DFT results

crystal	system	method	remark	C_Q(⁶⁷Zn) [MHz]
low-density amorphous InGaZnO₄ (4.75 g/cm³)	Zn atom (bonded to 3 O and 1 H; to 4 O without the defect; 1.76 Å from the defect) at an O vacancy holding two H (charge 0; as two H on metals; the missing O was bonded to 1 In, 1 Ga and 1 Zn; nearest metals Ga at 2.0 Å, Zn at 2.2 Å, In at 2.2 Å, Ga at 3.0 Å and Zn at 3.7 Å)	LAK on r²SCAN geometries	such values missed their lab check; a learned potential made the glass; the sign means little, as η is near 1	19.1